crystal; symmetry; theory; remark; formation energy [eV per atom]
yttrium gallium silicide (Y2GaSi2); #127; PET-OMat-S (machine-learned potential); -; -0.7
magnesium yttrium selenide (MgY4Se7); #8; vdW-DF-cx; doubtful: it includes the strain energy of another functional's geometry; -1.8
ordered Rb0.5Na0.5MgAs; #99; PBEsol; -; -0.6
ordered Ta0.5Nb0.5Ru; #74; SCAN; doubtful: it includes the strain energy of another functional's geometry; -0.3
ordered Cd0.25Zn0.75S0.25Te0.75; #160; r2SCAN+rVV10; -; -0.6
intermetallic LuCuSn; #194; r²SCAN; -; -0.5
Ir2GeSb; #26; PBEsol; -; -0.3
titanium vanadium aluminum carbide (Ti5VAl2C4); #156; PBEsol; -; -0.8
yttrium bismuth oxide (YBiO4); #141; r²SCAN; -; -2.0
Ga4PAs2Bi; #38; HSE06; doubtful: it includes the strain energy of another functional's geometry; -0.3
intermetallic Hf2CuRh; #123; HSE06; -; -0.5
intermetallic Zr4NiSn; #97; r²SCAN; -; -0.3
indium gallium aluminum arsenide (InGa2Al3As6); #156; PBEsol; -; -0.3
Ga2B3P5; Imm2; LDA; doubtful: it includes the strain energy of another functional's geometry; -0.3
Sr2CdP2; Cmc21; PET-MAD-S 1.6 (machine-learned potential); -; -1.1
vanadium gallium carbide (V2GaC); #166; HSE06; -; -0.6
Rh3Sn; Pm-3m; vdW-DF3-opt2; doubtful: it includes the strain energy of another functional's geometry; -0.2
CSi3Ge4; #160; r²SCAN; -; 0.3
LiCuAl2Se4; I-42m; PET-OMat-S (machine-learned potential); -; -0.8
ordered SnS0.25Se1.75; #156; SOGGA11; doubtful: it includes the strain energy of another functional's geometry; -0.3
intermetallic TaVPt2Al2; #115; r²SCAN; -; -0.7
gold indium germanide (AuInGe); #216; PBEsol; -; 0.1
ordered CdSe0.25Te0.75; #123; HSE06; -; -0.4
ordered Hf0.5Ti0.5Te2; #44; GAM; doubtful: it includes the strain energy of another functional's geometry; -0.1
YLuB2; P-1; HSE06; -; -0.4
lanthanum rhodium telluride (LaRhTe); #216; PBEsol; -; -1.1
lithium scandium gallium telluride (Li2ScGaTe4); #82; MACE-MPA-0 (machine-learned potential); -; -0.8
silver(I) phosphide (Ag3P); #59; r2SCAN-L; -; 0.2
intermetallic PdAuIn4; #123; r²SCAN; -; -0.4
InGeSb; #186; HSE06; -; 0.1
yttrium osmium germanide (YOsGe3); #107; PBEsol; -; -0.4
BaHfSiO5; #15; HSE06; -; -3.3